* InSbS2 (P4/mmm): DFT (PBEsol) formation energy from the elements -0.2 eV per atom
* Cu2Sr2SiGe (P-6m2): mBEEF formation energy from the elements -0.4 eV per atom
* La3Fe6Si2Ge (C2/m): optB88-vdW (remark: doubtful: it includes the strain energy of another functional's geometry) formation energy from the elements -0.3 eV per atom
* Be2Pb4S3Se3 (C2/m): MACE-MPA-0 (machine-learned potential) formation energy from the elements -0.5 eV per atom
* AlInSc4 (P-6m2): r2SCAN+SOC formation energy from the elements -0.4 eV per atom
* Sr2Sn (Fm-3m): DFT (PBEsol) formation energy from the elements -0.6 eV per atom
* Mo3N (P-6m2): optB88-vdW formation energy from the elements -0.2 eV per atom
* GaNaK2I4 (P2/m): r2SCAN+SOC formation energy from the elements -1.4 eV per atom